Calculated properties

At the DFT (r2SCAN) level, an O atom (bonded to 2 In, 1 Ga and 1 Zn; to 1 In, 1 Ga and 1 Zn without the defect; 2.62 Å from the defect) at interstitial H (charge -1; as H on metal; nearest metals Zn at 1.9 Å, In at 1.9 Å, Zn at 2.1 Å, Zn at 2.2 Å and In at 3.4 Å) in amorphous InGaZnO_x (In/Ga/Zn molar ratio 2/1/3) (remark: such values missed their lab check; a learned potential made the glass; usually not the lowest form at this charge; includes a lasting rearrangement of the glass) shows a quadrupole coupling C_Q of ¹⁷O of 3.47 MHz and a field-gradient asymmetry η of 0.53.
At the r2SCAN molecular dynamics level, the recoil ejection of Al(OH) from the surface of AlN(10-10) with every top-layer Al capped by one OH group and every top-layer N capped by one H (kick along the outward normal to the group Al(OH) as a whole, which has 3 Al-N bonds to the surface and whose Al lies 2.16 Å below the highest atom, 0.93 nm² cell at 0 K) (remark: not checked against measurements) shows an outward kinetic energy left to the Al(OH) once it has escaped (estimated after a recoil of 15.55 eV) of 0.74 eV and an outward kinetic energy left to the Al(OH) once it has escaped (estimated after a recoil of 17.49 eV) of 3.43 eV.
At the r2SCAN+rVV10//rev-vdW-DF2 level, solid Pb(C13H22NS2)2 (C13H22NS2 has SMILES S=C([S-])N(C1CCCCC1)C1CCCCC1) (molecular crystal, space group P21/c, 4 formula units per primitive cell) (remark: the same calculation in rev-vdW-DF2 missed its lab check on differences between like compounds) shows a static sublimation energy (no vibrations) of 221.7 kJ/mol and a sublimation enthalpy at 298 K (estimated as the static energy minus 2RT) of 216.8 kJ/mol.
At the DD-PBE0 on HSE06 geometries level, a carbon–silicon defect pair (C_O–Si_Al) in alpha-aluminum oxide (space group R-3c, rhombohedral) (charge +2, spin 1/2, about C1 symmetry, nucleus: Si with 5 O at 1.78 to 1.92 Å and 1 C at 1.87 Å, part of the defect, 1.87 Å from the atom with the most spin) (remark: the isotropic part lacks core polarization) shows an isotropic ²⁹Si hyperfine coupling a of 42.8 MHz and an axial ²⁹Si hyperfine coupling b (A∥ = a + 2b) of 0.80 MHz.
According to DFT (r2SCAN), a carbon–hydrogen defect pair (C_Ge–H_i) in diamond-cubic germanium (space group Fd-3m, cubic) (at the measured lattice, charge 0, C3v symmetry, local vibrational mode: the 4th highest of 4) has a share of the mode's kinetic energy (on the defect's C) of 0.84, a share of the mode's kinetic energy (on the defect's H) of 0.07, a share of the mode's kinetic energy (on a Ge 2.06 Å from the defect's C, the highest in share of 3 such) of 0.02, a share of the mode's kinetic energy (on a Ge 2.06 Å from the defect's C, the 2nd highest in share of 3 such) of 0.02, a share of the mode's kinetic energy (on a Ge 2.06 Å from the defect's C, the 3rd highest in share of 3 such) of 0.02 and an angle of the motion from a ⟨111⟩ direction (for the defect's C) of 0 degrees.
According to r2SCAN on r2SCAN+rVV10 geometries, a surface N atom (bonded to 3 Ga, and to Ga of the adsorbate; 1.7 Å below the adsorbate-free surface's top heavy atom) beside the adsorbed product of the step N-H* + GaMe3 → N-GaMe2* + CH4 on GaN(10-10) with one NH2 adsorbed at each top-layer Ga site and one H at each top-layer N site (coverage 1.01 per nm²) (remark: the product may have lower forms) has a Bader charge of N (ground state) of -1.61 e and a Bader charge of N (with the core hole, counting its charge) of -1.35 e.
At the ωB97M-V/SMD//B3LYP-D4 level, the aqueous cleavage of the Si-O bond of SiF3-OSiH3 (a cluster model of SiO2) by OH⁻ (4 further explicit waters, etchant at 1 mol/L, associative path) (remark: this method missed its lab check; in ωB97M-V/SMD it lies below a neighboring minimum, so is no barrier from that side) shows a Gibbs energy of the third transition state relative to the separated reactants (2 H transfers, 25 °C) of -18.6 kJ/mol and a Gibbs energy of the fourth transition state relative to the separated reactants (H transfer, 25 °C) of -24.1 kJ/mol.
According to DFT (r2SCAN), an added Co atom in a-TeO2 (mean over cells' lowest sites) (remark: not checked against measurements; a learned potential made the glass) has a transition level above valence band (+3/+2) of 0.52 eV and a transition level above valence band (+2/0) of 1.73 eV.
At the DFT (r2SCAN) level, aluminum antimonide (space group F-43m, cubic) (in tension along [110], other stresses relaxed) shows a volume change (at 30% tensile strain) of -0.6 %.
At the DFT (r2SCAN) level, an O atom (bonded to 4 In; 3.12 Å from the defect) at an O vacancy holding two H (charge 0; as two H on metals; the missing O was bonded to 4 In; nearest metals In at 2.1 Å, In at 2.2 Å, In at 2.4 Å, In at 2.9 Å and In at 3.9 Å) in amorphous In2O3 (remark: not checked against measurements; a learned potential made the glass; with the core hole its sign may differ) shows an initial-state O 1s binding-energy shift (relative to its element's mean in the defect-free film) of -0.13 eV and an initial-state O 1s binding-energy shift (relative to the same atom without the defect) of 0.21 eV.
At the ωB97M-V//ωB97X-D3(BJ) level, the gas-phase protolysis TiCp(OH)2Cl + H2O → TiCp(OH)3 + HCl shows a Eckart tunneling factor at the highest transition state (100 °C) of 1, a Eckart tunneling factor at the highest transition state (200 °C) of 1, a Eckart tunneling factor at the highest transition state (300 °C) of 1 and a Eckart tunneling factor at the highest transition state (400 °C) of 1.
According to r2SCAN+rVV10, a wurtzite-phase AlN(0001) film with top and bottom RhAl(110) electrodes shorted together (8 cation planes thick, CsCl-type RhAl strained to fit the film, abrupt single-domain model, polarized from bottom to top, with one N moved from the film's outermost layer into the electrode at the top interface, one per 83 Å², neutral cell, planes counted from the interface that the polarization points away from) (remark: not checked against measurements; the electrode is strained by up to 6.4%) has a mean cation Bader charge in cation plane 1 of 2.39 e, a mean cation Bader charge in cation plane 2 of 2.40 e, a mean cation Bader charge in cation plane 3 of 2.40 e, a mean cation Bader charge in cation plane 4 of 2.40 e, a mean cation Bader charge in cation plane 5 of 2.40 e and a mean cation Bader charge in cation plane 6 of 2.40 e.
According to r2SCAN+rVV10, a neutral Pb atom on Ge's site in H-passivated Ge(110) (1.36 nm² cell) has a mean length of the Pb atom's bonds to the host (in the top atomic layer) of 2.66 Å, a mean length of the Pb atom's bonds to the host (in the second atomic layer) of 2.66 Å, a mean length of the Pb atom's bonds to the host (in the third atomic layer) of 2.63 Å, a mean length of the Pb atom's bonds to the host (in the fourth atomic layer) of 2.63 Å and a mean length of the Pb atom's bonds to the host (in the sixth atomic layer) of 2.63 Å.
At the ωB97X-D3(BJ) level, the pre-reaction complex of the gas-phase protolysis MoCl3F + HF → MoCl2F2 + HCl (triplet) shows an entropy at 298 K and 1 bar relative to the separated reactants of -117.3 J/(mol K), a total Hirshfeld charge on the first reactant's atoms of -0.12 e and a net spin population on the first reactant's atoms of 1.99.
According to LAK on r2SCAN geometries, an H atom (neighbours Ga at 1.67 Å (which has 4 O), Zn at 1.69 Å (3 O); nearest O at 2.32 and 2.42 Å) at interstitial H (charge -1; as H on metal; nearest metals Ga at 1.7 Å, Zn at 1.7 Å, Ga at 2.4 Å, In at 2.9 Å and In at 2.9 Å) in amorphous In-Ga-Zn oxide (In:Ga:Zn = 3:2:1) (remark: such values missed their lab check, which had only other elements; a learned potential made the glass; usually not the lowest form at this charge) has a quadrupole coupling C_Q of ²H of 0.055 MHz and a field-gradient asymmetry η of 0.77.
At the one-shot HSE06 on r2SCAN+rVV10 orbitals and geometries level, polar o-HfO2 (011) (bulk Pmn2_1, free-standing slab, 5 cation layers) (indexed on a 3.4 × 5.1 × 3.8 Å cell, with 2 × (O replaced by 2 F) on each face per 43 Å² cell, faces named by its polarization as cut) (remark: not checked against measurements; the film left that phase as it relaxed, and what it became depends on the search; the k-mesh can miss a band edge) shows an ionisation energy (polarization's positive face) of 9.28 eV, an ionisation energy (polarization's negative face) of 9.28 eV, an electron affinity (polarization's positive face) of 3.12 eV, an electron affinity (polarization's negative face) of 3.12 eV and a theoretical band gap (counting any surface states) of 6.16 eV.
At the r2SCAN+rVV10 level, initially bare NiSi(010), in the setting Pnma, whose b is the shortest axis, after adsorbing 14.2 S per nm² (1.13 nm² cell) (remark: a rebuilt layer, which a real surface needn't reach; the starting surface has a lower form) shows a number of broken back bonds in the cell of 22.
According to TASK on r2SCAN+rVV10 geometries, a shorted metal-ferroelectric-metal structure of Pca2_1 ZrO2(111) with Ru(0001) as top and bottom electrodes (6 cation planes thick, hcp Ru strained to fit the film, abrupt single-domain model, polarization counted from cubic fluorite, with 1/2 O removed for each outermost cation at its top interface) (remark: not checked against measurements; such voltages were far off in lab checks, mostly with the wrong sign) has a built-in voltage (top electron barrier minus bottom, at zero displacement field) of -0.27 V.
At the PBEsol on r2SCAN geometries level, an O vacancy (3.8 Å into the amorphous SiO2 from the electrode's outer plane; nearest its centre are Si at 1.2 Å, Si at 1.4 Å and O at 2.1 Å) in a stack of amorphous SiO2 film with Ru(0001) top and bottom electrodes and 1.1 × 10¹⁴ cm⁻² of extra oxygen (remark: atoms' shifts narrowly missed their lab check; one small model of the interface) shows an initial-state O 1s binding-energy shift caused by the defect (mean over 2 atoms 2.6 Å from the defect's centre) of -0.07 eV, an initial-state Si 2p binding-energy shift caused by the defect (one atom 3.5 Å from the defect's centre) of -0.10 eV, an initial-state O 1s binding-energy shift caused by the defect (one atom 3.5 Å from the defect's centre) of -0.10 eV, an initial-state Si 2p binding-energy shift caused by the defect (one atom 3.6 Å from the defect's centre) of -0.08 eV, an initial-state Ru 3d binding-energy shift caused by the defect (one atom 3.8 Å from the defect's centre) of 0.14 eV and an initial-state O 1s binding-energy shift caused by the defect (one atom 3.9 Å from the defect's centre, the lower in value of 2 sorts there) of -0.10 eV.
At the harmonic transition-state theory on optB88-vdW//rev-vdW-DF2 level, the elementary step AlI2* → AlI* + I* on the Al/Cu-terminated η2-CuAl(001) surface, with cell axes ordered b < c < a (remark: the same calculation in rev-vdW-DF2 missed its lab check on barriers) shows a log10 of the forward rate constant in s⁻¹ (200 °C) of 12.0, a log10 of the forward rate constant in s⁻¹ (300 °C) of 12.1, a log10 of the forward rate constant in s⁻¹ (400 °C) of 12.2 and a log10 of the backward rate constant in s⁻¹ (300 °C, per site at unit coverages) of 10.3.
At the DD-PBE0 on HSE06 geometries level, a boron–magnesium defect pair (B_Si–Mg_Si) in 4H-silicon carbide (4H polytype, charge -2, spin 1/2, on the quasi-cubic site of Si and the quasi-cubic site of Si, about C1 symmetry, nucleus: Si with 4 C at 1.87 to 1.90 Å, 4.36 Å from the atom with the most spin) (remark: the isotropic part lacks core polarization) shows an isotropic ²⁹Si hyperfine coupling a of -11.7 MHz and an axial ²⁹Si hyperfine coupling b (A∥ = a + 2b) of -2.55 MHz.
According to HSE06 on r2SCAN geometries, Bi on As's site at the As core of the perfect 60° dislocation in gallium arsenide (space group F-43m, cubic) (Burgers vector 1/2⟨110⟩, line along ⟨110⟩, glide plane (111), core structure: glide set, with a 5/7 ring and a single period, one defect per 16.0 Å of line) (remark: not checked against measurements) has a most stable charge state (at the core, Fermi level at mid-gap) of 0.00 e, a most stable charge state (in the bulk, Fermi level at mid-gap) of 0.00 e and a transition level above the bulk valence band (+2/0, at the core) of 0.44 eV.
According to DFT (r2SCAN), an O atom (bonded to 3 Ga; 3.59 Å from the defect) at an O vacancy holding one H (charge +1; as H on metal; the missing O was bonded to 3 Ga; nearest metals Ga at 1.8 Å, Ga at 2.1 Å, Ga at 2.4 Å, Ga at 3.2 Å and Ga at 3.5 Å) in amorphous Ga2O3 (remark: such values missed their lab check; a learned potential made the glass) has a quadrupole coupling C_Q of ¹⁷O of 5.63 MHz and a field-gradient asymmetry η of 0.26.
At the HSE06 on r2SCAN geometries level, an O atom (bonded to 3 Ga; 2.43 Å from the defect) (the lower in coupling of 2 such) at an O vacancy (charge +2; the missing O was bonded to 1 In and 2 Ga; nearest metals Ga at 2.2 Å, Ga at 2.4 Å, Ga at 2.8 Å, Ga at 2.8 Å and In at 2.9 Å) in amorphous In-Ga-O with In:Ga = 1:5 (remark: such values missed their lab check; a learned potential made the glass; the sign means little, as η is near 1) shows a quadrupole coupling C_Q of ¹⁷O of -5.89 MHz.
At the transition-state theory with Eckart tunneling on PBE0-D3(BJ)//ωB97X-D3(BJ) level, the gas-phase ligand exchange Cu(dmap)2 + BCl3 → Cu(dmap)Cl + BCl2OCH(CH2N(CH3)2)(CH3) (dmap: 1-dimethylamino-2-propoxide) (remark: not checked against measurements; in ωB97M-V at 300 °C it's limited by collisions, so only an upper bound; overstated, as the saddle lies below the reactants) shows a log10 of the rate constant in cm³ molecule⁻¹ s⁻¹ (100 °C, high-pressure limit) of -9.6, a log10 of the rate constant in cm³ molecule⁻¹ s⁻¹ (200 °C, high-pressure limit) of -9.6, a log10 of the rate constant in cm³ molecule⁻¹ s⁻¹ (300 °C, high-pressure limit) of -9.5 and a log10 of the rate constant in cm³ molecule⁻¹ s⁻¹ (400 °C, high-pressure limit) of -9.5.
According to DFT (r2SCAN), an O atom (bonded to 2 In and 1 Ga; 2.55 Å from the defect) at an O vacancy (charge +2; the missing O was bonded to 1 In, 1 Ga and 1 Zn; nearest metals Ga at 1.8 Å, Zn at 2.1 Å, In at 2.4 Å, Zn at 3.3 Å and In at 3.4 Å) in amorphous InGaZnO_x (In/Ga/Zn molar ratio 5/1/3) (remark: such values missed their lab check; a learned potential made the glass) has a quadrupole coupling C_Q of ¹⁷O of 5.46 MHz and a field-gradient asymmetry η of 0.69.
According to PW6B95-D3(BJ)//ωB97X-D3(BJ), the gas-phase protolysis VOCl3 + HN(CH3)2 → VO(N(CH3)2)Cl2 + HCl (remark: the same calculation in ωB97M-V missed its lab check on activation energies) has an activation enthalpy at 298 K (from separated reactants, singlet path) of 38.7 kJ/mol.
According to B3LYP-D4/C-PCM, the first transition state in the aqueous cleavage of the Si-N bond of Si(NH2)2(OH)-N(SiH3)2 (a cluster model of silicon nitride) by HF with HCl (3 further explicit waters, etchant at 1 mol/L, its parts already together, associative path; at this point: Si-F forms and H transfer) has a Si-N distance (bond to the leaving group) of 1.715 Å, a magnitude of the imaginary frequency of 219 cm-1, a Si-F distance (forming bond) of 2.343 Å and an angle between the forming bond and the bond to the leaving group of 86 degrees.
At the HSE06 ΔSCF level, an added B atom (bonded to 1 O at 1.36 Å and 2 Si at 2.08 Å; 0.9 Å into the Si from the interface) at a Si dangling bond (backed by two Si and one O) with B in place of the Si (charge 0; 0.9 Å into the Si from the interface) in a stack of Si(001)–HfO2 interface (remark: atoms' shifts narrowly missed their lab check; one small model of the interface) shows a core-level B 1s binding energy (from the valence band maximum of Si, calibrated to one measured line) of 189.81 eV.
At the DFT (r2SCAN) level, heavily doped InP (F-43m) with 3.12% substitution of In by Hg ([Hg] = 6.1×10²⁰ cm⁻³) (periodic array of neutral dopants, at the undoped r2SCAN+rVV10 lattice, no spin-orbit coupling) (remark: the same calculation in HSE06 missed its lab check) shows a rise of the absorption edge of 0.231 eV, an optical effective mass of the holes of 0.516 m_e and a unscreened plasma energy of 1.28 eV.
According to ωB97M-V/C-PCM//B3LYP-D4, the cleavage of the Si–O bond by aqueous F⁻ in the Si(OH)2F-OSi(OH)3 cluster model of SiO2 (2 further explicit waters, etchant at 1 mol/L, associative path) (remark: this method missed its lab check) has a Gibbs energy of the reactant complex relative to the separated reactants (25 °C) of -27.9 kJ/mol, a Gibbs energy of the first transition state relative to the separated reactants (Si-F forms, 25 °C) of -7.5 kJ/mol, a Gibbs energy of the intermediate relative to the separated reactants (adduct, 25 °C) of -31.9 kJ/mol, a Gibbs energy of the second transition state relative to the separated reactants (Si-O breaks, 25 °C) of 29.6 kJ/mol and a Gibbs energy of the product complex relative to the separated reactants (25 °C) of -22.4 kJ/mol.
According to LAK ΔSCF on r2SCAN geometries, a Ga atom (neighbours O at 1.74, 1.76 and 1.79 Å; nearest metal Zn at 3.02 Å; 2.45 Å from the defect) at an O vacancy (charge +2; the missing O was bonded to 1 Ga and 2 Zn; nearest metals Zn at 2.4 Å, Ga at 2.4 Å, Zn at 3.0 Å, Zn at 3.2 Å and Zn at 3.5 Å) in amorphous Ga-Zn-O with Ga:Zn = 1:2 (remark: not checked against measurements; a learned potential made the glass; without the cell's charged background, about 0.2 eV higher per unit of positive charge) has a core-level Ga 2p binding-energy shift (relative to its element's mean in the defect-free film) of 0.67 eV.